compound & space group & method & formation energy [eV per atom] \\
\hline
TaLiO$_{2}$ & No. 194 & HSE & -2.47 \\
Au$_{3}$Si & No. 62 & r²SCAN & 0.08 \\
YRhP & P63/mmc & GGA-PBE & -1.25 \\
PbLa$_{3}$N & No. 221 & GGA-PBEsol & -0.99 \\
TiTa2NbB4 & Pmm2 & r²SCAN & -0.90 \\
Pd$_{2}$BaP$_{2}$ & No. 123 & r²SCAN & -0.90 \\
NbNa$_{3}$O$_{4}$ & No. 5 & r²SCAN+rVV10 & -2.44 \\
NH$_{5}$Cl$_{4}$ & No. 8 & optB86b-vdW & -0.56 \\
InCaSe$_{2}$ & No. 129 & r²SCAN+rVV10 & -1.42 \\
Pb$_{3}$TlS$_{3}$F & No. 160 & r²SCAN+rVV10 & -0.96 \\
WSeBr$_{4}$ & No. 79 & r²SCAN+rVV10 & -0.50 \\
CuNiSc$_{2}$ & No. 225 & GGA-PBE & -0.39 \\
CaC2O2N2 & R-3 & HSE & -1.25 \\
IrBaNaH$_{6}$ & No. 216 & r²SCAN & -0.62 \\
ReTaO$_{6}$ & No. 146 & r²SCAN & -2.26 \\
ZnMg$_{2}$As$_{2}$ & No. 156 & HSE & -0.58 \\